Calculated properties

According to r2SCAN meta-GGA, ScTiNi2H6 (space group Amm2, orthorhombic) has a real part of the dielectric function at 633 nm of 5.1 and an imaginary part of the relative permittivity at 633 nm of 11. At the r2SCAN meta-GGA level, HfRhPdZn (space group F-43m, cubic) shows a L* of 67, a CIELAB a* (+ red, − green) of 10, a CIE 1976 b* coordinate of -4 and a CIELAB chroma C* of 11. At the r2SCAN shifted to the HSE06 gap level, Rb3Ba2RhO6 (space group C2/m) shows a zero-frequency electronic refractive index of 2.28, a high-frequency dielectric constant of 5.19, a refractive index at a wavelength of 589 nm of 1.86, an optical anisotropy Δn in the long-wavelength limit of 0.196, a birefringence Δn at 589 nm of 0.640 and a direct absorption onset at α = 1 μm⁻¹ of 1.62 eV. According to r2SCAN meta-GGA, Zr2As (space group Pnma, orthorhombic) has a mean atomic volume of 19.9 Å³ per atom. According to r2SCAN+rVV10, Sr3Si2P4 (space group C2/c) has a stiffness coefficient c46 of -2.4 GPa. According to r2SCAN+rVV10, Fe2NbTe3 (space group P21/m, monoclinic) has a calculated band-gap energy (incl. SOC) of 0.00 eV. At the r2SCAN meta-GGA level, L12 Fe3Ge shows a 400–700 nm absorption cross section per volume of a sphere in water in the small-particle limit of 18 μm²/μm³ and a 700–1350 nm absorption cross section per volume of a sphere in water in the small-particle limit of 5.2 μm²/μm³. According to r2SCAN meta-GGA, La3Pt4Cu2 (space group C2/m) has an ε_2 at 3 eV excluding the intraband (Drude) term of 16 and an ε_2 at 5 eV excluding the intraband (Drude) term of 7.4. According to r2SCAN meta-GGA, HoIr (space group Pm-3m, cubic) has a reflectance at a wavelength of 450 nm of 29 %, a reflectance at a wavelength of 550 nm of 59 %, a reflectance at a wavelength of 633 nm of 67 % and a reflectance at a wavelength of 650 nm of 68 %. At the r2SCAN+U level, SrLaFeRuO6 (space group Pc, monoclinic) shows a stiffness coefficient c46 of -1.5 GPa. According to r2SCAN+rVV10, K2SnAs2Se6 (space group P-3, trigonal) has a minimum As–Se interatomic distance of 2.40 Å, a minimum Sn–Se interatomic distance of 2.71 Å and a minimum K–Se interatomic distance of 3.30 Å. According to r2SCAN meta-GGA, Mg8Co (space group I4/mmm, tetragonal) has a compression modulus of 42 GPa.